DFT results

With GGA-PBEsol, we obtain for W diffusion along the Σ3 (110) twist grain boundary in bcc Mo (remark: the same calculation in r2SCAN missed its lab check) an activation energy including any defect formation (along [1-12]) of 3.93 eV, an activation energy including any defect formation (along [1-1-1]) of 3.79 eV, an activation energy in the easiest direction minus the bulk's of -0.68 eV and an activation energy in the easiest direction minus the bulk's, plus the segregation energy of -0.67 eV. With RPBE+D4, we obtain for C diffusion along the coincidence interface of Mo(110) with two sheets of graphene (matched at 16:22 surface cells, rotated by 6.2°, graphene strained by -0.1% and -2.6%) (remark: the same calculation in r2SCAN missed its lab check; an idealized interface; its electronic state is unsure; its dispersion energy is unsure; some host atoms leave their sites in the lowest form) an activation energy including any defect formation (along [-111]) of 1.50 eV, an activation energy including any defect formation (along [1-12]) of 1.50 eV, an activation energy in the easiest direction minus the bulk's of 0.20 eV and an activation energy in the easiest direction minus the bulk's, plus the segregation energy of -1.19 eV. With RPBE, we obtain for Cu diffusion along the coincidence interface of Ru(0001) with N-terminated WC-type TaN(0001) (16:13 heterointerface supercell, azimuthal angle 13.9°, misfit strain of 2.2% and 2.2% accommodated in TaN) (remark: the same calculation in r2SCAN missed its lab check; an idealized interface; not relaxed in its magnetic state) an activation energy including any defect formation (along [2-1-10]) of 2.34 eV, an activation energy including any defect formation (along [01-10]) of 2.34 eV, an activation energy in the easiest direction minus the bulk's of -2.10 eV and an activation energy in the easiest direction minus the bulk's, plus the segregation energy of -2.94 eV. Calculations on diffusion of boron in bulk ruthenium with r²SCAN (remark: this method missed its lab check) yield an activation energy including any defect formation of 1.75 eV. With r2SCAN+rVV10, we obtain for Mn diffusion along the coincidence interface of Cu(111) with two sheets of graphene (matched at 12:13 surface cells, rotated by 16.1°, graphene strained by -1.5% and -1.5%) (remark: the same calculation in r2SCAN missed its lab check; an idealized interface) an activation energy including any defect formation (along [-101]) of 1.23 eV, an activation energy including any defect formation (along [1-21]) of 1.23 eV, an activation energy in the easiest direction minus the bulk's of -0.79 eV and an activation energy in the easiest direction minus the bulk's, plus the segregation energy of -0.86 eV. With GGA-PBEsol, we obtain for Mg diffusion in fcc Rh (bulk) (remark: the same calculation in r2SCAN missed its lab check) an activation energy including any defect formation of 3.92 eV. Calculations on F diffusion along the coincidence interface of Rh(111) with N-terminated wurtzite AlN(000-1) (4:3 heterointerface supercell, azimuthal angle 30°, misfit strain of -0.1% and -0.1% accommodated in AlN) with r²SCAN (remark: this method missed its lab check; an idealized interface) yield an activation energy including any defect formation (along [-101]) of 1.54 eV, an activation energy including any defect formation (along [1-21]) of 1.54 eV, an activation energy in the easiest direction minus the bulk's of -0.92 eV and an activation energy in the easiest direction minus the bulk's, plus the segregation energy of -2.94 eV. With RPBE, we obtain for As diffusion along the coincident-site Rh(111)/Al₂O₃(0001) heterointerface (Al-terminated α-Al₂O₃) (3:1 heterointerface supercell, azimuthal angle 30°, misfit strain of -2.2% and -2.2% accommodated in Al₂O₃) (remark: the same calculation in r2SCAN missed its lab check; an idealized interface; the cell's two interfaces act on each other across the thin layer) an activation energy including any defect formation (along [-101]) of 1.27 eV, an activation energy including any defect formation (along [1-21]) of 1.27 eV, an activation energy in the easiest direction minus the bulk's of -1.28 eV and an activation energy in the easiest direction minus the bulk's, plus the segregation energy of -1.87 eV.